Computed values

rev-vdW-DF2 gives AlBN2 (P-4m2, tetragonal) a highest zone-centre vibration of the computed cell of 936.0 cm⁻¹.
PBE predicts that a freestanding sheet of WNbTeS3 (remark: doubtful: it includes the strain energy of another functional's geometry) has an energy of mixing from NbWS4 and NbWTe4 as such sheets of 20.06 meV/atom.
r2SCAN gives Ga2Sc2Mg (P4/mbm, tetragonal) a density of states within about 0.4 eV of the Fermi level of 0.635 states/eV per atom.
PBEsol gives the MgC2 (001) surface (I4/mmm, tetragonal) (film 11.3 angstroms in thickness) (remark: doubtful: it includes the strain energy of another functional's geometry) a surface energy of 1.21 J/m².